r²SCAN gives In4Cd3 [R-3m, no. 166] (at 3 GPa) (remark: doubtful) a density of states within about 0.2 eV of the Fermi level of 0.390 states/eV per atom.
BLYP predicts that Y2Cu2Ga [Cmmm, no. 65] has a density of states within about 0.2 eV of the Fermi level of 0.710 states/eV per atom.
GGA-PBEsol predicts that Ni3O4 [Cmmm, no. 65] (-1.5% biaxial strain in the (001) plane) has a density of states within about 0.2 eV of the Fermi level of 0.752 states/eV per atom, an energy relative to the unstrained cell of 3.447 meV/atom and a mean in-plane stress, positive in tension of -3.583 GPa.
r2SCAN+rVV10 gives Zn8Ge [I4/mmm, no. 139] a volume of 14.7 Å³ per atom.